First-principles data

Sb₄Se₃Te₃ in C2/m, no. 12, ultrathin sheet, 1 layer by HSE06@PBE -> computed smallest direct gap 1.254 eV